Task: estimate the DFT-HSE06 result for LiThNSe (space group R-3m) (+4.5% shear strain between [11-20] and [1-100]).
Answer: average nearest-neighbour interatomic distance 2.410 Å, shortest Se–neighbor distance in the first coordination shell 2.480 Å and distance from Se to its farthest first-shell neighbor 2.611 Å

Task: estimate the DFT-PBEsol result for NaNbS2 (space group P63/mmc, no. 194) (lattice fixed to that of NaNbSe2).
Answer: average nearest-neighbour interatomic distance 2.654 Å and avg. NN distance at the S site (6 neighbors) 2.768 Å

Q: What does DFT-r2SCAN give for CaLa2SnO6 (space group R3) (on the lattice of PbLa2SnO6)?
A: The average nearest-neighbour interatomic distance is 2.216 Å and the avg. NN distance at the Ca site (6 neighbors) is 2.433 Å.

Task: estimate the DFT-PBEsol result for Sc3RhZn2 (space group P4/mmm, no. 123) (lattice fixed to that of Y3RhZn2).
Answer: average nearest-neighbour interatomic distance 2.982 Å and average Sc-site bond length (first coordination sphere) 3.157 Å

Q: What does DFT-r2SCAN give for Ni2Sn3 (space group P-3m1, no. 164) (lattice fixed to that of Ni2In3)?
A: The average nearest-neighbour interatomic distance is 2.616 Å and the average Sn-site bond length (first coordination sphere) is 2.846 Å.

Task: estimate the DFT-r2SCAN result for NbRh (space group P4/mmm) (+1.6% biaxial strain in the (100) plane, other dimensions held).
Answer: average nearest-neighbour interatomic distance 2.820 Å, shortest Rh–neighbor distance in the first coordination shell 2.820 Å and distance from Rh to its farthest first-shell neighbor 2.895 Å

Task: estimate the DFT-r2SCAN result for Fe2AlSi (space group P4/mmm, no. 123) (-3.6% biaxial (100) strain at constant perpendicular cell length).
Answer: average nearest-neighbour interatomic distance 2.333 Å, shortest Al–neighbor distance in the first coordination shell 2.392 Å and distance from Al to its farthest first-shell neighbor 2.777 Å

Q: What does DFT-r2SCAN give for rhombohedral BaTiO3 (+2.25% [11-20] uniaxial strain, lateral dimensions fixed)?
A: The average nearest-neighbour interatomic distance is 2.044 Å, the shortest O–neighbor distance in the first coordination shell is 1.861 Å and the distance from O to its farthest first-shell neighbor is 2.220 Å.

Task: estimate the DFT-r2SCAN result for HfMnAu4 (space group C2/m, no. 12) (under +3% shear between [010] and [100]).
Answer: average nearest-neighbour interatomic distance 2.804 Å, shortest Mn–neighbor distance in the first coordination shell 2.781 Å and distance from Mn to its farthest first-shell neighbor 2.943 Å

Q: What does DFT-r2SCAN give for CaAgZn2Al (space group Imm2) (on the lattice of SrAgZn2Al)?
A: The average nearest-neighbour interatomic distance is 2.745 Å and the avg. NN distance at the Ca site (16 neighbors) is 3.440 Å.

Q: What does DFT-r2SCAN give for La2InCu (space group Fm-3m, no. 225) (lattice fixed to that of La2AgCu)?
A: The average nearest-neighbour interatomic distance is 3.238 Å and the avg. NN distance at the In site (8 neighbors) is 3.238 Å.

Q: What does DFT-r2SCAN give for NbNi2 (space group Immm, no. 71) (+3.6% biaxial (001) strain at constant perpendicular cell length)?
A: The average nearest-neighbour interatomic distance is 2.606 Å, the shortest Ni–neighbor distance in the first coordination shell is 2.606 Å and the distance from Ni to its farthest first-shell neighbor is 2.905 Å.

Q: What does DFT-r2SCAN give for Ag6In (space group C2/m, no. 12) (lattice fixed to that of Ag6Al)?
A: The average nearest-neighbour interatomic distance is 2.829 Å and the avg. NN distance at the In site (12 neighbors) is 2.893 Å.

Task: estimate the DFT-r2SCAN result for Ga2Al2N3P (space group P3m1, no. 156) (+1.6% biaxial (0001) strain at constant perpendicular cell length).
Answer: average nearest-neighbour interatomic distance 1.974 Å, shortest Ga–neighbor distance in the first coordination shell 1.979 Å and distance from Ga to its farthest first-shell neighbor 2.212 Å

Task: estimate the DFT-HSE06 result for CrSbF6 (space group R-3, no. 148) (under +4.5% shear between [1-100] and [0001]).
Answer: average nearest-neighbour interatomic distance 1.947 Å, shortest Sb–neighbor distance in the first coordination shell 2.180 Å and distance from Sb to its farthest first-shell neighbor 2.215 Å

Task: estimate the DFT-HSE06 result for SrCO3 (space group C2/m, no. 12) (lattice fixed to that of BaCO3).
Answer: average nearest-neighbour interatomic distance 1.545 Å and average Sr-site bond length (first coordination sphere) 2.937 Å

Q: What does DFT-r2SCAN give for BaRuAs (space group P4/nmm, no. 129) (+2% biaxial (001) strain at constant perpendicular cell length)?
A: The average nearest-neighbour interatomic distance is 2.774 Å, the shortest Ru–neighbor distance in the first coordination shell is 2.459 Å and the distance from Ru to its farthest first-shell neighbor is 2.459 Å.

Task: estimate the DFT-r2SCAN result for Rb2PdS2 (space group Immm, no. 71) (lattice fixed to that of K2PdS2).
Answer: average nearest-neighbour interatomic distance 2.722 Å and avg. NN distance at the Rb site (17 neighbors) 3.637 Å

Q: What does DFT-r2SCAN give for B2 CoAl (space group Pm-3m) (+4.5% shear strain between [001] and [110])?
A: The average nearest-neighbour interatomic distance is 2.393 Å, the shortest Al–neighbor distance in the first coordination shell is 2.393 Å and the distance from Al to its farthest first-shell neighbor is 2.497 Å.

Task: estimate the DFT-r2SCAN result for SnHfSi2O8 (space group Cmm2, no. 35) (lattice fixed to that of SnGeSi2O8).
Answer: average nearest-neighbour interatomic distance 1.787 Å and avg. NN distance at the Hf site (6 neighbors) 2.001 Å

Q: What does DFT-HSE06 give for SrTeF6 (space group Fm-3m, no. 225) (lattice fixed to that of CaTeF6)?
A: The average nearest-neighbour interatomic distance is 2.064 Å and the avg. NN distance at the Sr site (6 neighbors) is 2.304 Å.

Task: estimate the DFT-r2SCAN result for Heusler Co2FeSi (-3.6% [001] uniaxial strain, lateral dimensions fixed).
Answer: average nearest-neighbour interatomic distance 2.396 Å, shortest Si–neighbor distance in the first coordination shell 2.396 Å and distance from Si to its farthest first-shell neighbor 2.396 Å

Q: What does DFT-r2SCAN give for rock salt MgSe (-2.25% [111] uniaxial strain, lateral dimensions fixed)?
A: The average nearest-neighbour interatomic distance is 2.712 Å, the shortest Se–neighbor distance in the first coordination shell is 2.712 Å and the distance from Se to its farthest first-shell neighbor is 2.712 Å.

Q: What does DFT-r2SCAN give for wurtzite ZnTe (space group P63mc) (+2.4% biaxial strain in the (0001) plane, other dimensions held)?
A: The average nearest-neighbour interatomic distance is 2.677 Å, the shortest Zn–neighbor distance in the first coordination shell is 2.677 Å and the distance from Zn to its farthest first-shell neighbor is 2.694 Å.

Q: What does DFT-r2SCAN give for CsRb3S2 (space group P-4m2) (on the lattice of CsRb3Se2)?
A: The average nearest-neighbour interatomic distance is 3.523 Å and the avg. NN distance at the S site (8 neighbors) is 3.534 Å.

Q: What does DFT-r2SCAN give for Hf2Ga (space group I4/mmm, no. 139) (lattice fixed to that of Ti2Ga)?
A: The average nearest-neighbour interatomic distance is 2.712 Å and the avg. NN distance at the Hf site (14 neighbors) is 2.951 Å.

Task: estimate the DFT-r2SCAN result for BaNaMg2In2 (space group P-3m1, no. 164) (lattice fixed to that of BaCaMg2In2).
Answer: average nearest-neighbour interatomic distance 3.155 Å and avg. NN distance at the Na site (12 neighbors) 3.342 Å

Q: What does DFT-r2SCAN give for YNi4Sn (space group Cmmm, no. 65) (lattice fixed to that of YNi4Ge)?
A: The average nearest-neighbour interatomic distance is 2.446 Å and the avg. NN distance at the Sn site (8 neighbors) is 2.463 Å.

Task: estimate the DFT-r2SCAN result for hexagonal close-packed Ru (+3% [0001] uniaxial strain, lateral dimensions fixed).
Answer: average nearest-neighbour interatomic distance 2.695 Å, shortest Ru–neighbor distance in the first coordination shell 2.695 Å and distance from Ru to its farthest first-shell neighbor 2.701 Å

Task: estimate the DFT-HSE06 result for KLuO2 (space group P63/mmc) (+4.5% shear strain between [1-100] and [11-20]).
Answer: average nearest-neighbour interatomic distance 2.364 Å, shortest Lu–neighbor distance in the first coordination shell 2.237 Å and distance from Lu to its farthest first-shell neighbor 2.287 Å

Q: What does DFT-r2SCAN give for BaSrCu2S2F2 (space group P4mm, no. 99) (under +3.6% shear between [110] and [001])?
A: The average nearest-neighbour interatomic distance is 2.442 Å, the shortest Ba–neighbor distance in the first coordination shell is 2.595 Å and the distance from Ba to its farthest first-shell neighbor is 2.633 Å.

Task: estimate the DFT-r2SCAN result for Cd4MgSe5 (space group I-4m2) (on the lattice of Cd4MgS5).
Answer: average nearest-neighbour interatomic distance 2.517 Å and avg. NN distance at the Se site (4 neighbors) 2.527 Å